Crystal & Space group & Theory & Result \\
\hline
NbIr2Si & Cmcm, No. 63 & r2SCAN & Ir 5d projected DOS at the Fermi level (states/eV per Ir atom) 0.48; Nb 4d projected DOS at the Fermi level (states/eV per Nb atom) 0.38; Si 3p projected DOS at the Fermi level (states/eV per Si atom) 0.15 \\
Ir4NiFe3 & I4/mmm, No. 139 & r2SCAN & Fe 3d projected DOS at the Fermi level (states/eV per Fe atom) 0.34; Ni 3d projected DOS at the Fermi level (states/eV per Ni atom) 0.61; Ir 5d projected DOS at the Fermi level (states/eV per Ir atom) 0.54 \\
Ni5Fe7P4 & P1, No. 1 & r2SCAN & Fe 3d projected DOS at the Fermi level (states/eV per Fe atom) 0.68; Ni 3d projected DOS at the Fermi level (states/eV per Ni atom) 0.43; P 3p projected DOS at the Fermi level (states/eV per P atom) 0.19 \\
ScVPd6 & P4/mmm & r2SCAN & Sc 3d projected DOS at the Fermi level (states/eV per Sc atom) 0.15; V 3d projected DOS at the Fermi level (states/eV per V atom) 1.45; Pd 4d projected DOS at the Fermi level (states/eV per Pd atom) 0.31 \\
Pd3NiCa2 & R-3m, No. 166 & r2SCAN & Ca 3d projected DOS at the Fermi level (states/eV per Ca atom) 0.18; Ni 3d projected DOS at the Fermi level (states/eV per Ni atom) 1.24; Pd 4d projected DOS at the Fermi level (states/eV per Pd atom) 0.36 \\
Zn2Pd4Zr3 & C2/m, No. 12 & r2SCAN & Zr 4d projected DOS at the Fermi level (states/eV per Zr atom) 1.12; Pd 4d projected DOS at the Fermi level (states/eV per Pd atom) 0.19; Zn 3d projected DOS at the Fermi level (states/eV per Zn atom) 0.011 \\
YbPd2Si & Pnma & r2SCAN & Yb 5d projected DOS at the Fermi level (states/eV per Yb atom) 0.40; Yb 4f projected DOS at the Fermi level (states/eV per Yb atom) 4.14; Pd 4d projected DOS at the Fermi level (states/eV per Pd atom) 0.20; Si 3p projected DOS at the Fermi level (states/eV per Si atom) 0.40 \\
RhTaB2 & Pnma, No. 62 & r2SCAN & Ta 5d projected DOS at the Fermi level (states/eV per Ta atom) 0.65; Rh 4d projected DOS at the Fermi level (states/eV per Rh atom) 0.75; B 2p projected DOS at the Fermi level (states/eV per B atom) 0.17 \\
Bi2RhCa3 & Pnma, No. 62 & r2SCAN+rVV10 & Ca 3d projected DOS at the Fermi level (states/eV per Ca atom) 0.13; Rh 4d projected DOS at the Fermi level (states/eV per Rh atom) 0.73; Bi 6s projected DOS at the Fermi level (states/eV per Bi atom) 0.008; Bi 6p projected DOS at the Fermi level (states/eV per Bi atom) 0.35 \\
Zn2Ag2Ca & I4/mmm, No. 139 & r2SCAN & Ca 3d projected DOS at the Fermi level (states/eV per Ca atom) 0.57; Ag 4d projected DOS at the Fermi level (states/eV per Ag atom) 0.040; Zn 3d projected DOS at the Fermi level (states/eV per Zn atom) 0.006 \\
Al2AuCu6 & P-1, No. 2 & r2SCAN & Cu 3d projected DOS at the Fermi level (states/eV per Cu atom) 0.090; Au 5d projected DOS at the Fermi level (states/eV per Au atom) 0.083; Al 3p projected DOS at the Fermi level (states/eV per Al atom) 0.39 \\
AgCu3Ca2As4 & P-4m2, No. 115 & r2SCAN & Ca 3d projected DOS at the Fermi level (states/eV per Ca atom) 0.15; Cu 3d projected DOS at the Fermi level (states/eV per Cu atom) 0.19; Ag 4d projected DOS at the Fermi level (states/eV per Ag atom) 0.12; As 4s projected DOS at the Fermi level (states/eV per As atom) 0.027; As 4p projected DOS at the Fermi level (states/eV per As atom) 0.47 \\
Sr3Pt4Sn4 & I-43m & r2SCAN & Sr 4d projected DOS at the Fermi level (states/eV per Sr atom) 0.71; Pt 5d projected DOS at the Fermi level (states/eV per Pt atom) 0.29; Sn 5s projected DOS at the Fermi level (states/eV per Sn atom) 0.044; Sn 5p projected DOS at the Fermi level (states/eV per Sn atom) 0.68 \\
C14 Laves phase Tc2Th & - & r2SCAN & Th 6d projected DOS at the Fermi level (states/eV per Th atom) 0.28; Th 5f projected DOS at the Fermi level (states/eV per Th atom) 0.19; Tc 4d projected DOS at the Fermi level (states/eV per Tc atom) 0.75 \\
IrPd3Se8 & R-3m, No. 166 & r2SCAN+rVV10 & Pd 4d projected DOS at the Fermi level (states/eV per Pd atom) 0.11; Ir 5d projected DOS at the Fermi level (states/eV per Ir atom) 0.75; Se 4p projected DOS at the Fermi level (states/eV per Se atom) 0.37 \\
Y5Se2S5 & C2/m, No. 12 & r2SCAN & Y 4d projected DOS at the Fermi level (states/eV per Y atom) 0.25; Se 4p projected DOS at the Fermi level (states/eV per Se atom) 0.015; S 3p projected DOS at the Fermi level (states/eV per S atom) 0.023 \\
VPt6Sb & P4/mmm & r2SCAN & V 3d projected DOS at the Fermi level (states/eV per V atom) 1.26; Pt 5d projected DOS at the Fermi level (states/eV per Pt atom) 0.60; Sb 5s projected DOS at the Fermi level (states/eV per Sb atom) 0.041; Sb 5p projected DOS at the Fermi level (states/eV per Sb atom) 0.35 \\
MoTiAs2 & P-3m1, No. 164 & r2SCAN & Ti 3d projected DOS at the Fermi level (states/eV per Ti atom) 0.92; Mo 4d projected DOS at the Fermi level (states/eV per Mo atom) 0.66; As 4s projected DOS at the Fermi level (states/eV per As atom) 0.006; As 4p projected DOS at the Fermi level (states/eV per As atom) 0.099 \\
CsNa2Te2 & P21/m & r2SCAN+rVV10 & Te 5s projected DOS at the Fermi level (states/eV per Te atom) 0.011; Te 5p projected DOS at the Fermi level (states/eV per Te atom) 0.12 \\
Sc2Ba2Sb2As & I4/mmm, No. 139 & r2SCAN+rVV10 & Ba 5d projected DOS at the Fermi level (states/eV per Ba atom) 1.08; Sc 3d projected DOS at the Fermi level (states/eV per Sc atom) 1.52; Sb 5s projected DOS at the Fermi level (states/eV per Sb atom) 0.012; Sb 5p projected DOS at the Fermi level (states/eV per Sb atom) 0.086; As 4s projected DOS at the Fermi level (states/eV per As atom) 0.004; As 4p projected DOS at the Fermi level (states/eV per As atom) 0.095 \\
NpTl2K3S6 & C2/m, No. 12 & r2SCAN+rVV10 & Tl 6s projected DOS at the Fermi level (states/eV per Tl atom) 0.89; Tl 6p projected DOS at the Fermi level (states/eV per Tl atom) 0.016; Np 6d projected DOS at the Fermi level (states/eV per Np atom) 0.63; Np 5f projected DOS at the Fermi level (states/eV per Np atom) 0.44; S 3p projected DOS at the Fermi level (states/eV per S atom) 0.31 \\
BiSc6O12 & R-3 & r2SCAN & Bi 6s projected DOS at the Fermi level (states/eV per Bi atom) 0.004; Bi 6p projected DOS at the Fermi level (states/eV per Bi atom) 0.008; Sc 3d projected DOS at the Fermi level (states/eV per Sc atom) 0.031; O 2p projected DOS at the Fermi level (states/eV per O atom) 0.58 \\
Ga3RhTa2 & P63/mmc, No. 194 & r2SCAN & Ta 5d projected DOS at the Fermi level (states/eV per Ta atom) 0.87; Rh 4d projected DOS at the Fermi level (states/eV per Rh atom) 0.76; Ga 4s projected DOS at the Fermi level (states/eV per Ga atom) 0.011; Ga 4p projected DOS at the Fermi level (states/eV per Ga atom) 0.12 \\
distrontium rhodate (Sr2RhO4) & I4/mmm, No. 139 & r2SCAN & Sr 4d projected DOS at the Fermi level (states/eV per Sr atom) 0.037; Rh 4d projected DOS at the Fermi level (states/eV per Rh atom) 1.16; O 2p projected DOS at the Fermi level (states/eV per O atom) 0.20 \\
SnGa3Sr & Imm2, No. 44 & r2SCAN & Sr 4d projected DOS at the Fermi level (states/eV per Sr atom) 0.15; Ga 4s projected DOS at the Fermi level (states/eV per Ga atom) 0.072; Ga 4p projected DOS at the Fermi level (states/eV per Ga atom) 0.19; Sn 5s projected DOS at the Fermi level (states/eV per Sn atom) 0.028; Sn 5p projected DOS at the Fermi level (states/eV per Sn atom) 0.16 \\
VTi6Sb & Amm2, No. 38 & r2SCAN & Ti 3d projected DOS at the Fermi level (states/eV per Ti atom) 0.82; V 3d projected DOS at the Fermi level (states/eV per V atom) 0.77; Sb 5s projected DOS at the Fermi level (states/eV per Sb atom) 0.014; Sb 5p projected DOS at the Fermi level (states/eV per Sb atom) 0.086 \\
In4I4Br & C2/m, No. 12 & r2SCAN+rVV10 & In 5s projected DOS at the Fermi level (states/eV per In atom) 0.48; In 5p projected DOS at the Fermi level (states/eV per In atom) 0.079; I 5p projected DOS at the Fermi level (states/eV per I atom) 0.41; Br 4p projected DOS at the Fermi level (states/eV per Br atom) 0.34 \\
Pd2AuAl3 & P4/mmm & r2SCAN & Pd 4d projected DOS at the Fermi level (states/eV per Pd atom) 0.16; Au 5d projected DOS at the Fermi level (states/eV per Au atom) 0.061; Al 3p projected DOS at the Fermi level (states/eV per Al atom) 0.24 \\
RhZr3N & Cmcm, No. 63 & r2SCAN & Zr 4d projected DOS at the Fermi level (states/eV per Zr atom) 0.56; Rh 4d projected DOS at the Fermi level (states/eV per Rh atom) 0.51; N 2p projected DOS at the Fermi level (states/eV per N atom) 0.057 \\
Pa2OsSi2 & Immm & r2SCAN & Pa 6d projected DOS at the Fermi level (states/eV per Pa atom) 0.52; Pa 5f projected DOS at the Fermi level (states/eV per Pa atom) 1.52; Os 5d projected DOS at the Fermi level (states/eV per Os atom) 0.43; Si 3p projected DOS at the Fermi level (states/eV per Si atom) 0.17 \\
Mg2B & R-3m & r2SCAN & B 2p projected DOS at the Fermi level (states/eV per B atom) 0.22 \\
BaGa2Sn6 & P4/mmm & r2SCAN & Ba 5d projected DOS at the Fermi level (states/eV per Ba atom) 0.39; Ga 4s projected DOS at the Fermi level (states/eV per Ga atom) 0.12; Ga 4p projected DOS at the Fermi level (states/eV per Ga atom) 0.28; Sn 5s projected DOS at the Fermi level (states/eV per Sn atom) 0.087; Sn 5p projected DOS at the Fermi level (states/eV per Sn atom) 0.37 \\